Computed values

According to PBEsol on r2SCAN geometries, substitutional germanium on an titanium site in a-TiSi (mean value over the sites sampled) (remark: not checked against measurements; a learned potential made the glass; some hops differ from the host atom's; only 2 sites gave a value; sites were chosen for an easy hop of the host's atom) has a ΔQ relative to Ti self-diffusion (ΔEm − Eb, vacancy mechanism, Eb > 0 for attraction) of -0.16 eV.

At the RPBE on r2SCAN geometries level, substitutional gallium on an titanium site in a-TiB₂ (mean value over the sites sampled) (remark: not checked against measurements; a learned potential made the glass; some hops end in hardly any well; some hops differ from the host atom's; sites were chosen for an easy hop of the host's atom) shows a ΔQ relative to Ti self-diffusion (ΔEm − Eb, vacancy mechanism, Eb > 0 for attraction) of -1.29 eV.